First-principles data

TlAgBaCl6 in P312 / hybrid DFT (HSE06) / calculated VBM–CBM gap: 2.40 eV
CdKRb3Cl6 in R-3c / hybrid DFT (HSE06) / calculated VBM–CBM gap: 5.54 eV
IrMn3Nb2 in C2/m / DFT (r2SCAN) / calculated VBM–CBM gap: 0.00 eV
ZnNiSnO9P2 in Pnma / hybrid DFT (HSE06) / calculated VBM–CBM gap: 4.30 eV
CaNbB2O6 in R-3 / hybrid DFT (HSE06) / calculated VBM–CBM gap: 2.06 eV
high-temperature YB3H12 / hybrid DFT (HSE06) / calculated VBM–CBM gap: 5.89 eV
barite-type CaSO4 / hybrid DFT (HSE06) / calculated VBM–CBM gap: 8.14 eV
PdCs3F6 in P4/mnc / DFT (r2SCAN) / calculated VBM–CBM gap: 1.17 eV
CaLaAsTe in R3m / hybrid DFT (HSE06) / calculated VBM–CBM gap: 1.26 eV
Rb2LiVCl6 in C2/m / hybrid DFT (HSE06) / calculated VBM–CBM gap: 2.85 eV
Sr13Al6Ge8O in C2/m / hybrid DFT (HSE06) / calculated VBM–CBM gap: 0.00 eV
C12H10Dy2O16 in P-1 / hybrid DFT (HSE06) (remark: 4f levels left out) / calculated VBM–CBM gap: 4.70 eV
VPaKO5 in C2/c / hybrid DFT (HSE06) / calculated VBM–CBM gap: 2.29 eV
Ta3Ba2KO10 in P4/mmm / hybrid DFT (HSE06) / calculated VBM–CBM gap: 3.48 eV [experimental value: Ta3Ba2KO10 (phase not stated): band gap 3.5 eV (powder)]
RhNiScY in F-43m / DFT (r2SCAN) / calculated VBM–CBM gap: 0.00 eV
GeAs2Se4 in R-3m / GW (G0W0@r²SCAN) / calculated VBM–CBM gap: 0.80 eV
AlLi2Na3Si2O8 in Cmce / DFT (r2SCAN) / calculated VBM–CBM gap: 4.91 eV
AuRbTe2 in P4/mbm / hybrid DFT (HSE06) / calculated VBM–CBM gap: 1.28 eV
TaTi2La2RbO10 in P4mm / hybrid DFT (HSE06) / calculated VBM–CBM gap: 3.72 eV
Rb2Co2NpS4 in C2/m / hybrid DFT (HSE06) / calculated VBM–CBM gap: 0.00 eV
C36H34O2 in P-1 / hybrid DFT (HSE06) / calculated VBM–CBM gap: 2.40 eV
GaAgO2 in I-42d / hybrid DFT (HSE06) / calculated VBM–CBM gap: 1.61 eV [experimental value: GaAgO2 (α, delafossite, R-3m): band gap 2.38 eV]
BSe in Fmm2 / hybrid DFT (HSE06) / calculated VBM–CBM gap: 2.71 eV
IrFrF6 in C2/m / hybrid DFT (HSE06) / calculated VBM–CBM gap: 1.93 eV